Relaxed structures from a DFT study of these cases:
- an As vacancy with added F near the interface of Al2O3 on As-terminated In0.5Ga0.5As(001)
- an As vacancy near the interface of Al2O3 on As-terminated In0.5Ga0.5As(001)

They can include metastable forms and reference structures, such as a clean host or a free molecule. Learned potentials proposed many of the starting structures, and made any amorphous part.

A periodic cell (Al58As55FGa24H4In24O81, charge +2), relaxed in r2SCAN:
247
Lattice="11.849 0 0 0 11.7451 0 -0.5169 -0.4714 31.2563" pbc="T T T"
As 0.918 0.722 0.246
As 7.944 2.069 0.244
As 4.144 4.728 0.243
As 8.118 7.746 0.271
As 10.655 4.86 0.437
H 5.256 5.749 0.426
As 0.677 6.524 0.529
As 3.475 9.356 0.648
As 9.606 9.706 0.642
In 11.816 2.765 1.562
In 5.807 8.735 1.551
Ga 2.659 11.473 1.61
Ga 8.531 0.011 1.746
In 5.737 2.946 1.69
Ga 2.631 5.736 1.927
Ga 9.012 5.957 1.886
In 11.698 8.636 1.898
As 4.119 1.313 3.022
As 10.096 1.397 3.113
As 7.401 4.422 3.128
As 4.203 7.21 3.195
As 7.269 10.179 3.218
As 1.43 4.12 3.307
As 1.414 10.144 3.322
As 10.15 7.306 3.534
In 5.677 -0.069 4.635
Ga 8.71 2.839 4.576
Ga 2.87 2.737 4.673
In 5.734 5.733 4.692
Ga 2.831 8.651 4.68
In 11.604 11.638 4.664
In 11.738 5.656 4.771
Ga 8.668 8.771 4.773
As 1.444 1.308 6.133
As 7.349 1.365 6.086
As 4.193 4.214 6.172
As 10.047 4.239 6.164
As 1.482 7.188 6.172
As 7.312 7.235 6.171
As 4.158 10.161 6.151
As 10.064 10.197 6.212
Ga 8.696 -0.075 7.599
In 5.798 2.783 7.631
In 11.703 2.794 7.59
Ga 2.827 5.712 7.595
Ga 8.705 5.763 7.59
In 5.751 8.711 7.642
In 11.696 8.666 7.596
Ga 2.79 11.599 7.603
As 4.181 1.305 9.091
As 10.089 1.345 9.074
As 1.444 4.28 9.076
As 7.365 4.297 9.093
As 4.168 7.182 9.078
As 10.077 7.215 9.084
As 1.444 10.137 9.085
As 7.375 10.182 9.1
In -0.166 -0.137 10.517
Ga 2.822 2.807 10.492
Ga 8.753 2.834 10.503
In 11.663 5.724 10.526
Ga 2.81 8.648 10.505
Ga 8.738 8.709 10.55
In 5.785 -0.133 10.582
In 5.753 5.743 10.561
As 1.425 1.382 11.966
As 7.406 1.398 12.015
As 4.175 4.222 12.038
As 10.116 4.218 12.035
As 1.396 7.225 11.985
As 7.354 7.225 12.015
As 4.218 10.052 11.998
As 10.13 10.171 12.053
Ga 2.822 -0.141 13.254
Ga 2.747 5.723 13.363
Ga 8.719 5.717 13.389
Ga 8.801 -0.026 13.458
In -0.137 2.771 13.541
In 5.838 2.822 13.54
In -0.132 8.687 13.53
In 5.812 8.655 13.583
As 4.21 1.139 14.829
As 4.077 7.072 14.89
As 10.037 7.136 14.875
As 1.562 10.264 14.876
As 7.479 10.28 14.897
As 7.429 4.341 15.032
As 1.37 4.361 15.019
As 10.154 1.382 15.155
Ga 3.067 2.906 15.937
Ga 2.963 8.785 16.265
Ga 8.838 8.761 16.295
In 5.729 5.755 16.447
In -0.267 11.301 16.421
In 5.786 -0.217 16.488
Ga 8.734 2.91 16.58
In 11.536 5.805 16.552
As 0.854 7.953 17.526
As 6.68 7.962 17.504
As 4.537 3.573 17.701
As 4.742 9.5 17.833
H 8.459 0.347 17.928
As 7.368 1.398 17.939
As 10.722 9.411 17.986
As 10.008 4.5 18.272
F 1.719 0.344 18.397
H 1.181 7.692 18.982
Al 2.99 3.977 19.426
Al 4.651 1.893 19.713
O 9.676 -0.285 19.76
O 4.704 0.214 19.826
O 1.397 4.64 19.773
O 6.865 5.919 19.819
O 0.068 1.926 19.868
Al -0.155 3.707 19.89
Al 6.929 7.858 19.924
Al 1.608 0.956 19.977
Al 8.622 5.72 19.979
O 2.896 2.286 20.086
O 6.974 9.632 20.152
O 8.786 7.491 20.383
Al 10.479 1.023 20.5
O 9.227 2.327 20.516
O 3.807 5.188 20.504
Al 8.373 10.669 20.534
Al 7.498 1.799 20.558
O 5.951 2.745 20.623
Al 5.693 10.834 20.646
Al 5.451 5.784 20.874
Al 2.126 5.859 21.04
O 7.169 0.135 21.052
O 5.444 7.557 21.078
O 1.171 -0.163 21.216
O 2.625 7.535 21.389
O 11.171 3.835 21.612
O 8.739 4.96 21.594
O 0.374 6.39 21.588
Al 9.854 8.23 21.671
O -0.305 8.891 21.825
O 9.138 9.851 21.889
Al 9.351 3.338 22.003
Al 4.117 8.364 22.01
O 4.703 10.107 21.984
O 10.57 0.755 22.272
O 7.683 2.493 22.415
Al 5.971 3.298 22.388
O 6.206 5.105 22.361
Al 1.074 7.859 22.387
Al 0.645 10.412 22.358
O 1.996 4.814 22.511
Al 0.189 5 22.643
O 4.289 2.774 22.652
Al 7.89 5.89 22.919
Al 2.714 3.341 23.043
O 9.266 7.158 22.985
O 1.931 9.401 23.021
Al 9.711 10.811 23.258
Al 11.395 1.88 23.365
O 1.204 2.517 23.382
Al 4.755 11.007 23.589
O 5.849 0.76 23.692
O 10.008 2.984 23.674
O 4.09 7.729 23.702
O 11.4 10.709 23.816
O 8.443 0.055 23.96
Al 7.421 1.523 23.965
O 1.214 7.297 24.085
O 3.497 0.525 24.157
O 7.062 7.066 24.191
O 6.195 3.109 24.268
O 11.429 5.152 24.322
Al 4.607 1.95 24.415
O 8.287 4.851 24.37
O 6.106 10.037 24.362
O 9.018 9.463 24.519
Al 8.776 7.731 24.617
Al 2.561 8.576 24.575
O 3.15 3.331 24.794
Al 5.374 7.174 24.774
Al 9.926 4.301 24.913
O 3.744 9.968 24.851
O -0.069 1.385 25.028
Al 7.682 10.497 24.954
Al 6.666 4.592 25.106
Al 1.462 2.382 25.32
O 5.104 5.459 25.256
Al 0.785 6.101 25.338
Al -0.156 -0.311 25.404
Al 2.999 -0.301 25.701
O 7.871 1.64 25.787
Al 3.604 4.647 25.916
O 9.549 6.97 25.942
O 1.334 10.721 25.934
O 2.436 5.892 25.967
Al 5.303 9.841 25.988
O 4.917 1.982 26.246
O 2.418 1.278 26.348
O 0.891 3.664 26.329
O 5.314 8.076 26.305
O 2.217 8.423 26.331
O 9.821 3.446 26.447
O 10.281 0.01 26.472
Al 9.498 1.646 26.592
O 7.094 10.25 26.589
Al 6.537 2.298 26.764
O 6.794 4.069 26.755
O 0.26 6.714 26.913
O 4.405 11.102 26.883
Al 10.544 7.547 27.256
O 11.124 9.241 27.267
Al 1.117 9.542 27.352
O 3.497 3.851 27.52
Al 2.108 6.969 27.504
Al 3.48 2.031 27.569
Al 5.189 7.602 28.046
Al 10.607 10.812 27.994
Al 1.064 3.646 28.055
O 3.817 6.505 28.249
Al 9.668 3.686 28.303
O 8.399 8.439 28.347
Al 7.678 9.996 28.253
O 9.364 1.907 28.364
O 6.886 1.994 28.427
Al 6.739 4.826 28.356
O 6.571 6.564 28.428
O 0.446 11.123 28.378
O 1.839 2.128 28.673
O 11.311 4.09 28.741
O 1.647 5.297 28.74
O 1.751 8.435 28.675
O 9.033 11.091 28.727
Al 4.738 11.2 28.652
O 8.445 4.892 28.768
O 10.315 6.747 28.85
O 4.685 9.14 28.779
O 4.448 1.321 28.91
Al 3.601 4.89 29.03
O 6.534 11.146 29.017
Al 8.419 6.843 29.102
Al 7.985 0.779 29.209
O 5.422 4.08 29.245
O 2.959 11.024 29.187
Al 1.535 0.443 29.364
Al -0.128 5.725 29.392
Al 3.045 9.263 29.59
Al 5.667 2.336 29.707
H 9.518 9.429 30.47

A periodic cell (Al58As55FGa24H4In24O81, charge +2), relaxed in r2SCAN:
247
Lattice="11.849 0 0 0 11.7451 0 -0.5169 -0.4714 31.2563" pbc="T T T"
As 0.908 0.737 0.24
As 7.953 2.068 0.249
As 4.152 4.742 0.243
As 8.119 7.764 0.267
As 10.688 4.912 0.433
H 5.265 5.768 0.398
As 0.715 6.573 0.528
As 9.608 9.724 0.643
As 3.47 9.379 0.657
In -0.024 2.797 1.552
In 5.806 8.76 1.553
Ga 2.658 11.506 1.607
In 5.743 2.977 1.701
Ga 8.537 0.034 1.755
Ga 2.649 5.769 1.932
Ga 9.022 5.994 1.88
In 11.706 8.674 1.903
As 4.115 1.35 3.019
As 10.102 1.436 3.107
As 7.411 4.461 3.12
As 4.21 7.247 3.2
As 7.264 10.213 3.216
As 1.432 4.158 3.3
As 1.416 10.188 3.325
As 10.154 7.343 3.531
In 5.675 -0.028 4.635
Ga 8.716 2.881 4.573
In 11.608 -0.057 4.667
Ga 2.869 2.782 4.673
In 5.744 5.773 4.692
Ga 2.833 8.697 4.683
In 11.742 5.694 4.77
Ga 8.669 8.814 4.769
As 1.437 1.367 6.133
As 7.341 1.419 6.078
As 4.186 4.27 6.165
As 10.042 4.29 6.163
As 1.474 7.241 6.167
As 7.307 7.29 6.168
As 4.15 10.216 6.153
As 10.055 10.252 6.204
Ga 2.782 -0.081 7.604
Ga 8.687 -0.017 7.594
In 5.791 2.843 7.626
In 11.697 2.852 7.597
Ga 2.821 5.773 7.593
Ga 8.697 5.822 7.587
In 11.687 8.724 7.589
In 5.746 8.77 7.643
As 4.164 1.385 9.087
As 10.07 1.41 9.07
As 1.43 4.353 9.074
As 7.347 4.365 9.087
As 4.152 7.251 9.074
As 10.06 7.284 9.075
As 1.423 10.209 9.074
As 7.36 10.253 9.097
In 11.661 -0.071 10.515
Ga 2.811 2.891 10.5
Ga 8.735 2.906 10.499
In 11.642 5.798 10.522
Ga 2.79 8.727 10.494
Ga 8.723 8.78 10.548
In 5.767 -0.05 10.574
In 5.736 5.813 10.56
As 1.4 1.458 11.949
As 7.38 1.483 12.01
As 10.086 4.301 12.026
As 1.362 7.321 11.968
As 7.334 7.304 12.006
As 4.191 10.142 11.977
As 4.152 4.319 12.052
As 10.108 10.243 12.058
Ga 2.798 -0.055 13.244
Ga 2.714 5.846 13.361
Ga 8.688 5.795 13.392
Ga 8.767 0.051 13.452
In -0.157 2.857 13.519
In 5.83 2.919 13.549
In -0.154 8.765 13.546
In 5.79 8.752 13.554
As 4.155 1.258 14.803
As 4.035 7.235 14.872
As 9.998 7.22 14.887
As 1.539 10.362 14.886
As 7.436 10.364 14.895
As 1.331 4.467 14.98
As 7.37 4.485 15.046
As 10.121 1.474 15.124
Ga 3.091 3.098 15.904
Ga 8.781 8.84 16.308
Ga 2.924 8.897 16.313
In 5.697 -0.129 16.44
In 11.527 11.382 16.396
Ga 8.701 3.018 16.531
In 5.574 5.854 16.465
In 11.512 5.877 16.543
As 0.819 8.029 17.532
As 6.626 8.032 17.525
As 4.613 3.655 17.625
H 8.454 0.407 17.783
As 7.342 1.44 17.828
As 4.733 9.626 17.895
As 10.69 9.495 17.98
As 10.025 4.509 18.26
F 1.732 0.33 18.396
H 1.136 7.766 18.99
Al 3.027 3.927 19.344
O 9.61 -0.282 19.741
O 1.42 4.608 19.721
O 0.021 1.884 19.835
O 6.887 5.871 19.797
Al -0.136 3.679 19.861
Al 6.929 7.811 19.925
Al 1.569 0.924 19.967
Al 8.642 5.682 19.981
O 2.786 2.319 20.186
O 6.956 9.576 20.214
O 4.502 0.248 20.309
Al 7.446 1.739 20.297
O 8.789 7.455 20.385
Al 10.42 1.018 20.483
O 9.149 2.308 20.507
O 3.825 5.094 20.509
Al 8.34 10.643 20.536
O 5.99 2.729 20.693
Al 5.64 10.763 20.665
Al 4.411 1.853 20.775
Al 5.469 5.708 20.841
O 7.126 0.129 20.973
Al 2.137 5.779 21.016
O 5.446 7.474 21.064
O 1.158 -0.182 21.229
O 2.642 7.454 21.392
O 11.178 3.776 21.589
O 8.748 4.925 21.603
O 0.383 6.337 21.567
Al 9.855 8.198 21.664
O -0.295 8.845 21.819
O 9.147 9.827 21.877
Al 9.327 3.282 22.013
Al 4.138 8.266 22.02
O 4.742 9.977 22.04
O 10.536 0.74 22.259
Al 0.662 10.361 22.347
O 4.261 2.639 22.44
Al 6.088 3.288 22.44
O 6.217 5.083 22.367
Al 1.089 7.803 22.367
O 1.982 4.737 22.497
O 7.735 2.504 22.564
Al 0.17 4.957 22.622
Al 7.899 5.858 22.923
Al 2.709 3.269 23.013
O 9.282 7.119 22.982
O 1.945 9.35 23.009
Al 9.728 10.778 23.24
Al 11.396 1.836 23.358
O 1.235 2.418 23.402
Al 4.776 10.931 23.597
O 5.86 0.729 23.695
O 10.057 2.975 23.676
O 4.098 7.664 23.72
O 11.415 10.686 23.796
O 8.462 -0.011 23.982
Al 7.455 1.441 23.975
O 1.227 7.252 24.067
O 3.525 0.47 24.155
O 7.08 7.044 24.194
O 6.06 3.113 24.273
O 11.435 5.124 24.31
O 8.271 4.805 24.378
O 6.133 10.005 24.393
Al 4.631 1.87 24.503
O 9.054 9.409 24.524
Al 8.799 7.681 24.617
Al 2.574 8.521 24.564
O 3.261 3.276 24.718
Al 5.396 7.148 24.792
Al 9.929 4.28 24.91
O 3.759 9.915 24.859
O -0.096 1.342 25.039
Al 7.72 10.428 24.982
Al 6.655 4.553 25.122
Al 1.45 2.306 25.311
O 5.12 5.447 25.292
Al 0.796 6.063 25.318
Al -0.163 -0.363 25.401
Al 3.009 -0.361 25.703
O 7.88 1.625 25.775
Al 3.62 4.603 25.894
O 2.446 5.841 25.946
O 9.564 6.903 25.938
O 1.336 10.686 25.933
Al 5.324 9.806 26.012
O 2.449 1.241 26.322
O 4.947 1.903 26.295
O 0.937 3.617 26.3
O 5.336 8.048 26.323
O 2.216 8.378 26.32
O 9.838 3.414 26.441
O 10.272 -0.047 26.469
Al 9.522 1.611 26.579
O 7.116 10.218 26.613
Al 6.563 2.253 26.795
O 6.801 4.02 26.765
O 0.274 6.667 26.896
O 4.41 11.058 26.895
Al 10.56 7.491 27.25
O 11.129 9.191 27.259
Al 1.12 9.495 27.347
O 3.51 3.804 27.498
Al 2.112 6.922 27.494
Al 3.485 1.984 27.585
Al 1.077 3.61 28.034
Al 10.606 10.76 27.994
Al 5.194 7.563 28.058
O 3.821 6.464 28.238
Al 9.677 3.649 28.294
O 8.413 8.399 28.346
Al 7.688 9.956 28.28
O 9.375 1.869 28.35
Al 6.745 4.788 28.365
O 6.577 6.525 28.441
O 0.445 11.078 28.374
O 6.902 1.95 28.45
O 1.845 2.083 28.648
O 11.324 4.043 28.726
O 1.655 5.249 28.729
O 1.758 8.39 28.667
O 9.043 11.053 28.744
Al 4.743 11.159 28.668
O 8.453 4.85 28.771
O 10.326 6.698 28.843
O 4.684 9.1 28.791
O 4.453 1.279 28.931
Al 3.606 4.849 29.018
O 6.539 11.103 29.037
Al 8.431 6.807 29.11
Al 8.004 0.743 29.23
O 5.422 4.035 29.24
O 2.953 10.987 29.176
Al 1.529 0.404 29.361
Al -0.13 5.67 29.415
Al 3.038 9.228 29.591
Al 5.674 2.296 29.724
H 9.529 9.442 30.474

A periodic cell (Al58As55FGa24H4In24O81, charge +2), relaxed in r2SCAN:
247
Lattice="11.849 0 0 0 11.7451 0 -0.5169 -0.4714 31.2563" pbc="T T T"
As 0.893 0.747 0.221
As 4.138 4.736 0.241
As 7.94 2.069 0.261
As 8.094 7.76 0.257
As 10.647 4.894 0.423
H 5.25 5.759 0.417
As 0.677 6.55 0.517
As 9.573 9.721 0.648
As 3.438 9.378 0.659
In 11.786 2.789 1.549
In 5.77 8.751 1.556
Ga 2.621 11.504 1.606
In 5.707 2.968 1.702
Ga 8.502 0.029 1.76
Ga 2.611 5.758 1.921
Ga 8.986 5.988 1.872
In 11.672 8.658 1.889
As 4.068 1.351 3.019
As 10.06 1.434 3.109
As 7.368 4.46 3.118
As 4.16 7.239 3.197
As 7.214 10.216 3.213
As 1.385 4.158 3.296
As 1.365 10.183 3.316
As 10.109 7.345 3.525
In 5.619 -0.031 4.635
Ga 8.664 2.881 4.571
In 11.554 -0.068 4.666
Ga 2.813 2.781 4.672
In 5.688 5.762 4.689
Ga 2.777 8.692 4.676
In 11.69 5.693 4.766
Ga 8.614 8.814 4.76
As 1.377 1.366 6.126
As 7.274 1.427 6.077
As 4.083 10.218 6.147
As 4.118 4.273 6.166
As 9.98 4.297 6.156
As 1.41 7.249 6.167
As 7.242 7.297 6.155
As 9.975 10.266 6.204
Ga 2.718 -0.076 7.603
Ga 8.604 -0.005 7.606
In 5.712 2.84 7.628
In 11.624 2.845 7.584
Ga 2.749 5.775 7.594
Ga 8.625 5.828 7.575
In 11.61 8.739 7.573
In 5.673 8.769 7.632
As 4.085 1.387 9.1
As 9.987 1.432 9.076
As 1.357 4.338 9.06
As 7.258 4.384 9.07
As 4.074 7.264 9.072
As 9.983 7.3 9.052
As 1.328 10.237 9.061
As 7.252 10.269 9.104
In 11.6 -0.021 10.526
Ga 2.726 2.889 10.517
Ga 8.628 2.929 10.492
In 11.56 5.793 10.478
Ga 2.673 8.733 10.463
Ga 8.635 8.794 10.518
In 5.669 -0.04 10.62
In 5.641 5.808 10.562
As 1.29 7.288 11.923
As 1.27 1.539 12.003
As 7.306 1.504 12.02
As 9.971 4.361 11.997
As 7.246 7.328 11.985
As 3.987 10.181 11.991
As 10.015 10.27 12.016
As 4.061 4.322 12.06
Ga 2.641 0.018 13.32
Ga 8.783 0.13 13.447
Ga 2.607 5.833 13.378
Ga 8.569 5.809 13.397
In 11.57 8.726 13.421
In 5.625 8.759 13.458
In 5.715 2.906 13.563
In 11.534 2.981 13.567
As 7.197 10.512 14.738
As 4.01 1.332 14.841
As 4.016 7.184 14.853
As 9.903 7.274 14.902
As 1.373 10.185 14.908
As 7.302 4.46 15.043
As 1.225 4.586 15.017
As 10.182 1.395 15.158
Ga 8.221 8.714 15.892
Ga 2.582 2.865 16.165
Ga 2.977 8.844 16.31
Ga 8.73 2.967 16.415
In 5.561 -0.06 16.46
In 5.443 5.713 16.472
In 11.477 6.055 16.635
As 11.451 10.301 16.742
In 0.748 0.957 16.763
As 6.507 7.967 17.513
As 4.473 3.505 17.578
As 0.878 8.294 17.558
H 8.451 0.358 17.733
As 7.368 1.421 17.783
As 4.712 9.63 17.909
As 10.072 4.489 18.25
F 2.092 0.185 18.699
H 0.928 8.337 19.072
Al 3.077 3.903 19.39
O 1.473 4.598 19.736
O 9.772 11.331 19.701
O 0.115 1.825 19.824
Al -0.072 3.645 19.84
O 6.961 5.874 19.799
Al 6.995 7.796 19.918
Al 8.719 5.663 19.981
Al 1.682 0.926 20.157
Al 7.508 1.724 20.24
O 7.024 9.562 20.177
O 4.599 0.263 20.353
O 2.837 2.345 20.357
O 8.871 7.452 20.36
Al 10.492 0.941 20.455
O 9.223 2.241 20.48
O 3.89 5.095 20.518
Al 8.434 10.609 20.491
O 6.084 2.736 20.694
Al 5.728 10.759 20.675
Al 4.51 1.87 20.802
Al 5.537 5.698 20.844
O 7.236 0.11 20.927
Al 2.194 5.776 21.022
O 5.511 7.466 21.061
O 1.216 -0.147 21.406
O 2.694 7.452 21.393
O 11.245 3.735 21.566
O 8.821 4.892 21.597
O 0.436 6.316 21.576
Al 9.902 8.181 21.682
O -0.248 8.826 21.837
O 9.183 9.805 21.878
Al 9.402 3.235 21.991
Al 4.2 8.253 22.02
O 4.812 9.963 22.036
O 10.573 0.692 22.246
Al 6.186 3.28 22.45
O 6.294 5.073 22.365
Al 1.139 7.778 22.383
Al 0.694 10.33 22.425
O 4.372 2.64 22.475
O 2.052 4.732 22.497
O 7.817 2.485 22.572
Al 0.235 4.915 22.613
Al 7.97 5.82 22.927
Al 2.78 3.252 22.98
O 9.316 7.101 22.983
O 1.988 9.319 23.037
Al 9.758 10.767 23.241
Al -0.38 1.787 23.33
O 1.292 2.421 23.369
Al 4.827 10.92 23.597
O 5.922 0.714 23.695
O 10.135 2.933 23.657
O 4.155 7.649 23.72
O 11.429 10.649 23.837
O 8.509 -0.02 24
Al 7.511 1.439 23.991
O 3.581 0.462 24.149
O 1.281 7.22 24.078
O 7.127 6.995 24.218
O 6.148 3.099 24.286
O -0.362 5.096 24.298
O 8.345 4.774 24.38
O 6.175 9.987 24.395
Al 4.691 1.866 24.486
O 9.076 9.389 24.52
Al 8.832 7.664 24.623
Al 2.627 8.495 24.576
O 3.303 3.264 24.705
Al 5.442 7.129 24.802
Al 9.998 4.225 24.897
O 3.804 9.905 24.858
O -0.005 1.311 25.006
Al 7.756 10.419 24.989
Al 6.721 4.555 25.13
Al 1.514 2.305 25.286
O 5.168 5.425 25.29
Al 0.846 6.024 25.322
Al -0.117 -0.371 25.422
Al 3.054 -0.367 25.698
O 7.92 1.608 25.796
Al 3.667 4.585 25.887
O 9.601 6.904 25.946
O 1.386 10.675 25.94
O 2.5 5.831 25.952
Al 5.361 9.797 26.013
O 2.493 1.236 26.312
O 4.987 1.903 26.285
O 0.982 3.616 26.279
O 5.373 8.038 26.328
O 2.265 8.368 26.327
O 9.89 3.389 26.445
O 10.328 -0.03 26.49
Al 9.545 1.601 26.614
O 7.148 10.216 26.618
Al 6.597 2.252 26.797
O 6.848 4.017 26.773
O 0.317 6.651 26.893
O 4.447 11.05 26.897
Al 10.608 7.487 27.241
O 11.168 9.19 27.254
Al 1.163 9.488 27.349
O 3.547 3.796 27.496
Al 2.158 6.913 27.495
Al 3.521 1.977 27.578
Al 1.114 3.607 28.019
Al 10.644 10.754 28.007
Al 5.229 7.561 28.067
O 3.861 6.46 28.247
Al 9.713 3.651 28.306
Al 7.717 9.961 28.286
O 9.401 1.875 28.379
Al 6.779 4.784 28.371
O 6.613 6.521 28.436
O 8.436 8.405 28.36
O 0.485 11.065 28.378
O 6.929 1.95 28.455
O 1.875 2.078 28.636
O 11.365 4.047 28.718
O 1.693 5.248 28.719
O 1.79 8.38 28.669
O 9.074 11.06 28.743
Al 4.773 11.155 28.671
O 8.489 4.855 28.768
O 10.361 6.703 28.835
O 4.713 9.097 28.801
O 4.481 1.276 28.926
Al 3.642 4.842 29.017
O 6.568 11.104 29.045
Al 8.462 6.808 29.104
Al 8.028 0.746 29.245
O 5.451 4.037 29.247
O 2.985 10.987 29.183
Al 1.559 0.404 29.361
Al -0.086 5.68 29.39
Al 3.063 9.226 29.597
Al 5.698 2.294 29.726
H 9.487 9.457 30.479

A periodic cell (Al58As55FGa24H4In24O81, charge +1, net moment 1 μB), relaxed in r2SCAN:
247
Lattice="11.849 0 0 0 11.7451 0 -0.5169 -0.4714 31.2563" pbc="T T T"
As 0.916 0.75 0.236
As 7.946 2.071 0.236
As 4.154 4.748 0.236
As 8.12 7.77 0.261
As 10.694 4.923 0.427
H 5.268 5.774 0.384
As 0.72 6.585 0.52
As 9.609 9.731 0.638
As 3.472 9.388 0.652
In -0.021 2.808 1.553
In 5.805 8.766 1.559
Ga 2.661 11.515 1.608
In 5.745 2.987 1.703
Ga 8.539 0.043 1.754
Ga 2.652 5.779 1.928
Ga 9.024 6.003 1.877
In 11.708 8.682 1.904
As 4.118 1.359 3.022
As 10.103 1.446 3.106
As 7.415 4.471 3.12
As 4.211 7.254 3.204
As 7.265 10.224 3.215
As 1.435 4.17 3.3
As 1.418 10.198 3.325
As 10.155 7.35 3.53
In 5.678 -0.018 4.644
Ga 8.718 2.891 4.581
In 11.611 -0.044 4.675
Ga 2.869 2.794 4.68
In 5.747 5.782 4.701
Ga 2.834 8.707 4.691
In 11.744 5.705 4.78
Ga 8.672 8.823 4.774
As 1.437 1.384 6.139
As 7.342 1.432 6.084
As 4.186 4.28 6.171
As 10.043 4.301 6.168
As 1.474 7.254 6.174
As 7.307 7.303 6.173
As 4.15 10.227 6.159
As 10.056 10.263 6.206
Ga 2.784 -0.064 7.616
Ga 8.691 -0.005 7.607
In 5.789 2.852 7.642
In 11.695 2.865 7.617
Ga 2.819 5.784 7.608
Ga 8.696 5.832 7.601
In 11.687 8.74 7.605
In 5.744 8.78 7.659
As 4.164 1.396 9.101
As 10.069 1.42 9.084
As 1.43 4.366 9.088
As 7.344 4.378 9.096
As 4.148 7.263 9.085
As 10.06 7.296 9.081
As 1.42 10.233 9.08
As 7.359 10.269 9.103
In 11.67 -0.046 10.544
Ga 2.807 2.901 10.529
Ga 8.726 2.915 10.522
In 11.645 5.819 10.544
Ga 2.786 8.749 10.508
In 5.776 -0.033 10.6
In 5.722 5.814 10.581
Ga 8.721 8.793 10.559
As 1.406 1.471 11.984
As 7.362 1.515 12.04
As 10.088 4.313 12.033
As 1.364 7.348 11.979
As 7.327 7.314 12.005
As 4.194 10.155 11.987
As 4.14 4.332 12.075
As 10.105 10.259 12.064
Ga 2.838 -0.029 13.289
Ga 2.686 5.849 13.396
Ga 8.681 5.805 13.397
Ga 8.762 0.073 13.458
In -0.129 2.916 13.558
In 5.773 2.916 13.616
In -0.161 8.782 13.563
In 5.783 8.752 13.57
As 4.092 1.32 14.876
As 4.035 7.238 14.892
As 9.979 7.242 14.891
As 1.553 10.363 14.89
As 7.429 10.374 14.892
As 1.38 4.476 15.019
As 7.358 4.499 15.045
As 10.134 1.489 15.112
Ga 2.718 2.817 16.299
Ga 2.917 8.892 16.339
Ga 8.775 8.863 16.318
In 5.653 -0.129 16.397
In -0.269 11.434 16.412
Ga 8.706 3.028 16.51
In 5.536 5.815 16.497
In 11.518 5.865 16.491
As 0.8 8.025 17.522
As 6.625 8.022 17.517
As 4.611 3.62 17.63
H 8.455 0.392 17.729
As 7.341 1.424 17.772
As 4.752 9.635 17.909
As 10.695 9.52 17.968
As 10.036 4.511 18.243
F 1.741 0.187 18.482
H 1.114 7.755 18.979
Al 3.026 3.91 19.322
O 9.594 -0.288 19.733
O 1.422 4.605 19.721
O 0.02 1.859 19.829
Al -0.125 3.659 19.833
O 6.899 5.86 19.798
Al 6.931 7.794 19.913
Al 1.576 0.908 19.994
Al 8.655 5.671 19.968
Al 7.445 1.713 20.216
O 2.769 2.318 20.221
O 6.955 9.553 20.225
O 4.486 0.254 20.31
O 8.798 7.444 20.379
Al 10.411 1.008 20.47
O 9.135 2.292 20.498
O 3.821 5.082 20.518
Al 8.328 10.63 20.526
Al 5.617 10.746 20.614
Al 4.425 1.87 20.745
O 6.022 2.715 20.691
Al 5.47 5.686 20.828
O 7.11 0.12 20.931
Al 2.14 5.768 21.007
O 5.444 7.453 21.056
O 1.156 -0.161 21.287
O 2.638 7.447 21.386
O 11.185 3.751 21.57
O 8.764 4.915 21.595
O 0.378 6.328 21.565
Al 9.856 8.194 21.655
O -0.295 8.839 21.82
O 9.147 9.825 21.87
Al 9.328 3.266 22
Al 4.141 8.252 22.003
O 4.734 9.967 22.017
O 10.519 0.723 22.254
O 4.284 2.635 22.433
Al 6.113 3.273 22.431
O 6.23 5.071 22.36
Al 1.087 7.791 22.362
Al 0.662 10.349 22.358
O 1.981 4.734 22.497
O 7.757 2.51 22.598
Al 0.169 4.938 22.604
Al 7.908 5.847 22.907
Al 2.719 3.26 22.977
O 9.282 7.113 22.975
O 1.943 9.338 23.011
Al 9.734 10.794 23.217
Al 11.409 1.825 23.33
O 1.246 2.41 23.38
Al 4.778 10.924 23.571
O 5.868 0.719 23.698
O 10.077 2.966 23.663
O 4.1 7.659 23.711
O 11.41 10.676 23.799
O 8.464 -0.02 23.983
Al 7.461 1.433 23.977
O 3.529 0.466 24.14
O 1.23 7.245 24.065
O 7.082 7.028 24.193
O 6.059 3.111 24.273
O 11.438 5.118 24.297
O 8.281 4.801 24.371
O 6.131 9.989 24.373
Al 4.635 1.869 24.482
O 9.053 9.397 24.518
Al 8.801 7.671 24.608
Al 2.577 8.513 24.554
O 3.257 3.271 24.698
Al 5.398 7.144 24.78
O 3.76 9.913 24.847
Al 9.937 4.265 24.892
O -0.082 1.338 25.016
Al 7.718 10.412 24.963
Al 6.659 4.557 25.105
Al 1.461 2.308 25.284
O 5.12 5.444 25.283
Al 0.799 6.05 25.306
Al -0.158 -0.36 25.393
Al 3.011 -0.361 25.686
O 7.883 1.622 25.775
Al 3.62 4.596 25.874
O 2.45 5.838 25.94
O 9.563 6.904 25.937
O 1.339 10.687 25.93
Al 5.321 9.804 25.993
O 2.45 1.24 26.306
O 4.945 1.903 26.282
O 0.941 3.615 26.282
O 5.334 8.046 26.313
O 2.222 8.378 26.313
O 9.843 3.41 26.432
O 10.284 -0.038 26.468
Al 9.522 1.61 26.576
O 7.112 10.216 26.597
Al 6.56 2.259 26.778
O 6.804 4.025 26.752
O 0.279 6.662 26.886
O 4.41 11.055 26.883
Al 10.568 7.489 27.239
O 11.133 9.19 27.254
Al 1.125 9.495 27.339
O 3.51 3.803 27.484
Al 2.116 6.922 27.481
Al 3.487 1.983 27.567
Al 1.078 3.609 28.017
Al 5.194 7.564 28.048
Al 10.609 10.76 27.986
O 3.822 6.465 28.231
O 9.374 1.873 28.346
Al 9.677 3.652 28.282
O 8.407 8.404 28.345
Al 7.685 9.96 28.263
O 6.899 1.954 28.436
Al 6.745 4.79 28.351
O 6.578 6.526 28.433
O 0.446 11.075 28.374
O 1.845 2.082 28.633
O 11.326 4.044 28.712
O 1.657 5.245 28.721
O 1.761 8.39 28.66
O 9.042 11.057 28.729
Al 4.742 11.16 28.654
O 8.453 4.852 28.761
O 10.328 6.7 28.834
O 4.685 9.1 28.784
O 4.451 1.28 28.918
Al 3.606 4.847 29.005
O 6.538 11.108 29.022
Al 8.432 6.81 29.102
Al 8.002 0.748 29.218
O 5.422 4.037 29.227
O 2.954 10.988 29.166
Al 1.532 0.406 29.353
Al -0.127 5.669 29.406
Al 3.04 9.229 29.585
Al 5.673 2.298 29.712
H 9.53 9.45 30.469
